Calculated properties

compound  symmetry  method  K0 [GPa]
Al4CuPt  R-3m  HSE06  114